[the Boltzmann equation for a metal (on r²SCAN's electron-phonon coupling, with PBEsol's spin-orbit correction)] Ti2Re (space group P-3m1): electron λ_mfp (300 K, r2SCAN, any SOC correction applied) = 5.4 nm, ρ_ph(300 K) from r2SCAN with any SOC correction = 23.80 μΩ-cm, r2SCAN square-wire resistivity ρ (w = 8 nm, T = 300 K, any SOC correction included) = 20.1 μΩ-cm, electron mean free time in the Drude model at 300 K = 11.2 fs, resistivity anisotropy ρ_max/ρ_min (r2SCAN, with any spin-orbit correction) = 2.38, lowest principal value of ρ_e-ph at 300 K from r2SCAN with any correction for spin-orbit interaction = 14.61 μΩ-cm